Computed values

Zr6SnBi2 [P-62m] | r2SCAN | ⟨ε$_{2}$^inter⟩ (800–2500 nm): 37
praseodymium indate perovskite | r2SCAN | ⟨V$_{Bader}$⟩(Pr): 17.1 Å³ | ⟨V$_{Bader}$⟩(In): 11.3 Å³ | ⟨V$_{Bader}$⟩(O): 13.7 Å³